Computed values

Formula & Case & Method & Remark & C 1s binding energy (referenced to the vacuum level of the adsorbate-free surface, calibrated to one measured line) [eV] \\
\hline
silanol-terminated SiO2 (α-cristobalite, (101) face) with 4.9 single ≡Si–OH sites per nm² & C atom (in C6H17N3Zr; bonded to 3 H and N; one of 5 alike) of the adsorbed product of the step O-Zr(NMe2)3* + O → O-Zr(NMe2)2(NMeCH2)* + OH (earlier: Zr(NMe2)4 binds at O-H and loses NMe2 as HNMe2), adsorption density 0.61 nm⁻² & PBEsol ΔSCF on r2SCAN+rVV10 geometries & its lab check passed, but had no case like this; the product may have lower forms & 290.67 \\